Calculated properties

We ran DFT-PBEsol on PtCuGaAs(11-20) surface (space group No. 156) (thickness t = 7.6 Å) and found that its mean NN distance is 2.406 Å, its distance between the top and bottom atomic planes of the slab is 6.992 Å and its shortest nearest-neighbor distance is 2.368 Å.

When a 2D sheet of Bi3Sb3Se2STe6 is calculated with DFT (LDA), the mean NN distance is 2.913 Å, the thickness excluding van der Waals radii is 7.281 Å, the lattice parameter a is 7.240 Å, the Se–neighbour distance averaged over the 3 closest atoms is 2.843 Å and the S–neighbour distance averaged over the 3 closest atoms is 2.723 Å.

We ran DFT-PBEsol on MoPt2-type VNi2(001) surface (thickness t = 15.0 Å) and found that its mean NN distance is 2.473 Å, its distance between the top and bottom atomic planes of the slab is 13.64 Å and its shortest nearest-neighbor distance is 2.468 Å.

We ran DFT-PBEsol on the (11-20) surface of NbSiC2 (space group R3m) (6.4 Å film) and found that its mean NN distance is 1.887 Å, its distance between the top and bottom atomic planes of the slab is 4.832 Å and its shortest nearest-neighbor distance is 1.801 Å.

We ran PBE+D3(BJ) on a 2D sheet of BiSbSe2Te (space group No. 160) (1-layer-thick film) and found that its mean NN distance is 2.899 Å, its thickness excluding van der Waals radii is 7.260 Å and its lattice parameter a is 4.138 Å.

We ran DFT-PBE on GeSi2N4(010) surface (space group No. 11) (thickness t = 6.0 Å) and found that its mean NN distance is 1.698 Å, its distance between the top and bottom atomic planes of the slab is 4.967 Å and its shortest nearest-neighbor distance is 1.617 Å.

When a slab model of the (11-20) surface of ThCd2 (thickness of about 8 Å, with substitution of the outermost Th by Zr) is calculated with DFT-PBEsol, the mean NN distance is 2.971 Å, the thickness excluding van der Waals radii is 5.145 Å and the substituent–host nearest-neighbor distance in the film is 3.046 Å.

When Ga3Al2P4As(010) surface (space group No. 8) (thickness t = 3.9 Å) is calculated with DFT-PBEsol, the mean NN distance is 2.302 Å, the distance between the top and bottom atomic planes of the slab is 2.613 Å and the shortest nearest-neighbor distance is 2.280 Å.

We ran DFT-PBEsol on the (10-10) surface of CuZn (space group R-3m) (5.3 Å film) and found that its mean NN distance is 2.477 Å, its distance between the top and bottom atomic planes of the slab is 4.515 Å and its shortest nearest-neighbor distance is 2.438 Å.

We ran DFT-PBEsol on the (010) surface of MnVP2 (space group Pmn21) (10.6 Å film) (remark: doubtful) and found that its mean NN distance is 2.298 Å, its distance between the top and bottom atomic planes of the slab is 9.532 Å and its shortest nearest-neighbor distance is 2.280 Å.

When delta-Ni2Al3(10-10) surface (space group No. 164) (thickness t = 7.0 Å) is calculated with DFT-PBE, the mean NN distance is 2.381 Å, the distance between the top and bottom atomic planes of the slab is 5.602 Å and the shortest nearest-neighbor distance is 2.326 Å.

We ran DFT-PBEsol on In2GaP3(11-20) surface (space group No. 156) (thickness t = 8.1 Å) and found that its mean NN distance is 2.427 Å, its distance between the top and bottom atomic planes of the slab is 6.795 Å and its shortest nearest-neighbor distance is 2.320 Å.

When CuAu-type NaBi(110) surface (thickness t = 12.0 Å) is calculated with DFT-PBEsol, the mean NN distance is 3.323 Å, the distance between the top and bottom atomic planes of the slab is 10.21 Å and the shortest nearest-neighbor distance is 3.231 Å.

When the (100) surface of NbP2 (space group C2/m) (11.6 Å film) is calculated with DFT-PBEsol, the mean NN distance is 2.404 Å, the distance between the top and bottom atomic planes of the slab is 10.04 Å and the shortest nearest-neighbor distance is 2.190 Å.

We ran DFT-PBE on the (11-20) surface of wurtzite InAs (space group P63mc) (4.4 Å film) and found that its mean NN distance is 2.615 Å, its distance between the top and bottom atomic planes of the slab is 2.700 Å and its shortest nearest-neighbor distance is 2.615 Å.

We ran DFT-PBEsol on a slab model of the (110) surface of cadmium(II) telluride (CdTe) (thickness of about 9 Å, with substitution of the outermost Te by Se) and found that its mean NN distance is 2.656 Å, its thickness excluding van der Waals radii is 6.833 Å and its substituent–host nearest-neighbor distance in the film is 2.609 Å.

We ran PBE+D3(BJ) on a 2D sheet of 3R-moly disulfide (space group No. 160) (2 monolayers) and found that its mean NN distance is 2.400 Å, its thickness excluding van der Waals radii is 9.152 Å and its average spacing between neighboring layers is 6.020 Å.

We ran DFT (LDA) on the (001) surface of Ni3Sn2Sb2 (space group C2/m) (10.1 Å film) and found that its mean NN distance is 2.498 Å, its distance between the top and bottom atomic planes of the slab is 8.248 Å and its shortest nearest-neighbor distance is 2.403 Å.

We ran DFT-PBE on rock-salt thallium monobromide(001) surface (space group No. 225) (thickness t = 13.5 Å) and found that its mean NN distance is 3.204 Å, its distance between the top and bottom atomic planes of the slab is 10.08 Å and its shortest nearest-neighbor distance is 3.193 Å.

We ran DFT-PBE on Y2Sc3N5(100) surface (space group No. 12) (thickness t = 14.3 Å) and found that its mean NN distance is 2.163 Å, its distance between the top and bottom atomic planes of the slab is 12.97 Å and its shortest nearest-neighbor distance is 1.962 Å.

When zinc-blende gallium mononitride(110) surface (space group No. 216) (thickness t = 6.4 Å) is calculated with DFT-PBEsol, the mean NN distance is 1.884 Å, the distance between the top and bottom atomic planes of the slab is 4.832 Å and the shortest nearest-neighbor distance is 1.844 Å.

When a sheet of Pt2SSe3 (space group P2/m) (2 layers) is calculated with PBE+D3(BJ), the mean NN distance is 2.462 Å, the thickness excluding van der Waals radii is 17.21 Å and the average spacing between neighboring layers is 9.723 Å.

When alpha-zirconium(10-10) surface (space group No. 194) (thickness t = 11.0 Å) is calculated with DFT-PBEsol, the mean NN distance is 3.102 Å, the distance between the top and bottom atomic planes of the slab is 8.948 Å and the shortest nearest-neighbor distance is 3.075 Å.

When a (100)-oriented surface of lanthanum monosilicide (LaSi) (space group No. 63) (thickness t = 6.9 Å) is calculated with DFT-PBE, the mean NN distance is 2.756 Å, the distance between the top and bottom atomic planes of the slab is 4.452 Å and the shortest nearest-neighbor distance is 2.392 Å.

We ran DFT-r2SCAN on MgReN2(11-20) surface (space group No. 194) (thickness t = 7.2 Å) and found that its mean NN distance is 2.043 Å, its distance between the top and bottom atomic planes of the slab is 6.192 Å and its shortest nearest-neighbor distance is 1.949 Å.

When a 2D sheet of HfZrV2S3Se5 is calculated with DFT-PBEsol, the mean NN distance is 2.472 Å, the thickness excluding van der Waals radii is 3.300 Å, the lattice parameter a is 3.453 Å, the unit-cell edge length b is 12.00 Å, the Hf–neighbour distance averaged over the 6 closest atoms is 2.567 Å and the Zr–neighbour distance averaged over the 6 closest atoms is 2.571 Å.

We ran DFT-PBEsol on PbCdSSe(11-20) surface (space group No. 160) (thickness t = 8.0 Å) and found that its mean NN distance is 2.614 Å, its distance between the top and bottom atomic planes of the slab is 7.827 Å and its shortest nearest-neighbor distance is 2.504 Å.

When a slab model of the (0001) surface of cobalt metal (Co) (thickness of about 14 Å, with substitution of the outermost Co by Ag) is calculated with DFT-PBE, the mean NN distance is 2.453 Å, the thickness excluding van der Waals radii is 12.89 Å and the substituent–host nearest-neighbor distance in the film is 2.858 Å.

When Rh2CdSn(110) surface (space group No. 225) (thickness t = 6.8 Å) is calculated with DFT-PBEsol, the mean NN distance is 2.699 Å, the distance between the top and bottom atomic planes of the slab is 4.999 Å and the shortest nearest-neighbor distance is 2.635 Å.

We ran DFT-PBE on a slab model of the (110) surface of GaCo (thickness of about 12 Å, with substitution of the outermost Ga by Hf) and found that its mean NN distance is 2.475 Å and its substituent–host nearest-neighbor distance in the film is 2.530 Å.

When the (11-20) surface of δ-WN (space group P-6m2) (7.1 Å film) is calculated with DFT-PBEsol, the mean NN distance is 2.120 Å, the distance between the top and bottom atomic planes of the slab is 5.538 Å and the shortest nearest-neighbor distance is 2.079 Å.

We ran DFT-PBE on MgHgS2(11-20) surface (space group No. 160) (thickness t = 4.1 Å) and found that its mean NN distance is 2.397 Å, its distance between the top and bottom atomic planes of the slab is 2.064 Å and its shortest nearest-neighbor distance is 2.389 Å.